{"formula": "Li3FeV(PO4)2(OH)2", "sg": "P1", "xc": "r²SCAN+U", "valence-band hole effective mass at an angle of 6° to c [m0]": 13}
{"formula": "Tl3Bi2SbSe6", "sg": "C2/m", "xc": "r²SCAN+rVV10", "effective hole mass along a direction tilted 5° from the normal to the a–b plane [m0]": 0.11, "hole eff. mass (5° from a) [m0]": 0.17, "hole effective mass along the b axis [m0]": 0.18}
{"formula": "SrZnAsBr", "sg": "R-3m", "xc": "r²SCAN+rVV10", "hole effective mass in the ab plane [m0]": 0.54}
{"formula": "CaCuScTe2Se", "sg": "Cmcm", "xc": "r2SCAN meta-GGA", "hole effective mass along a [m0]": 0.29, "hole effective mass along the b axis [m0]": 0.66, "effective mass of holes in the c direction [m0]": 0.92}
{"formula": "FeCm2SbO7", "sg": "Imma", "xc": "r²SCAN+U", "hole effective mass along a [m0]": 2.0, "effective mass of holes in the c direction [m0]": 2.5, "hole effective mass along the b axis [m0]": 3.6}
{"formula": "NaLuPdO3", "sg": "C2/m", "xc": "r2SCAN meta-GGA", "effective mass of holes in the c direction [m0]": 0.45, "hole effective mass along the b axis [m0]": 2.7}
{"formula": "LiLaS2", "sg": "P2_1/c", "xc": "r2SCAN meta-GGA", "m*_h (2° off [101]) [m0]": 0.42, "m*_h (2° off [10−1]) [m0]": 0.95, "hole effective mass along the b axis [m0]": 3.1}
{"formula": "YPSe3S", "sg": "P-1", "xc": "r²SCAN+rVV10", "hole effective mass at 2° from the normal to the ac plane [m0]": 0.97, "m*_h (20° off [101]) [m0]": 2.0, "m_h at 22° to the (100) plane normal [m0]": 6.9}
{"formula": "Rb4IrO4", "sg": "I4/m", "xc": "r2SCAN meta-GGA", "hole effective mass in the ab plane [m0]": 29}
{"formula": "C20H12Ag2O4", "sg": "C2/c", "xc": "r²SCAN+rVV10", "effective mass of holes in the c direction [m0]": 1.3, "hole effective mass along the b axis [m0]": 2.5}
{"formula": "AgZrTeO6", "sg": "C2/c", "xc": "r2SCAN meta-GGA", "m*_h (15° off [101]) [m0]": 1.4, "hole effective mass along the b axis [m0]": 4.5, "m*_h (18° off [10−1]) [m0]": 5.4}
{"formula": "alpha-GeTe", "sg": "R3m", "experimental value": "hole mass 0.3 m_e (2e+20 carriers per cm³, density-of-states)", "xc": "r²SCAN+rVV10", "hole effective mass in the ab plane [m0]": 0.15, "effective mass of holes in the c direction [m0]": 0.21}
{"formula": "Sr4CaCr2O6S2", "sg": "P-4m2", "xc": "r2SCAN meta-GGA", "hole effective mass in the ab plane [m0]": 2.6}
{"formula": "RbCu2Br3", "sg": "Cmcm", "xc": "r²SCAN+rVV10", "effective mass of holes in the c direction [m0]": 9.1, "hole effective mass along the b axis [m0]": 18, "hole effective mass along a [m0]": 23}
{"formula": "RbTaV2O8", "sg": "Pnma", "xc": "r2SCAN meta-GGA", "hole effective mass along the b axis [m0]": 9.6, "hole effective mass along a [m0]": 11, "effective mass of holes in the c direction [m0]": 15}
{"formula": "K2AgAs", "sg": "Cmcm", "xc": "r²SCAN+rVV10", "effective mass of holes in the c direction [m0]": 2.4, "hole effective mass along the b axis [m0]": 2.6, "hole effective mass along a [m0]": 4.0}
{"formula": "C12H24Ca2CoN6O24", "sg": "P-1", "xc": "r²SCAN+U+rVV10", "hole eff. mass (2° from a) [m0]": 22}
{"formula": "Li2LaPuSe4", "sg": "P2/m", "xc": "r²SCAN+rVV10", "hole effective mass along the b axis [m0]": 7.5, "m*_h (3° off [101]) [m0]": 14}
{"formula": "HgSH", "sg": "P21/c", "xc": "r²SCAN+rVV10", "hole eff. mass (5° from a) [m0]": 0.19, "effective hole mass along a direction tilted 5° from the normal to the a–b plane [m0]": 0.87, "hole effective mass along the b axis [m0]": 1.7}
{"formula": "C16H26N2S2", "sg": "P-1", "xc": "r²SCAN+rVV10", "hole eff. mass (7° from a) [m0]": 3.2, "effective hole mass along a direction tilted 8° from the normal to the a–b plane [m0]": 10, "hole effective mass at 10° from the b axis [m0]": 18}
{"formula": "CsAgTe2", "sg": "C2/m", "xc": "r²SCAN+rVV10", "m*_h (5° off [101]) [m0]": 0.18, "m*_h (15° off [10−1]) [m0]": 1.1, "hole effective mass along the b axis [m0]": 1.8}
{"formula": "RbNaPuBr6", "sg": "P-31c", "xc": "r²SCAN+rVV10", "hole effective mass in the ab plane [m0]": 4.6, "effective mass of holes in the c direction [m0]": 14}
{"formula": "triple perovskite Ba3NiNb2O9", "xc": "r²SCAN+U", "hole effective mass in the ab plane [m0]": 1.2, "effective mass of holes in the c direction [m0]": 1.3}
{"formula": "CuAlF5", "sg": "Immm", "xc": "r2SCAN meta-GGA", "hole effective mass along a [m0]": 3.3, "hole effective mass along the b axis [m0]": 30}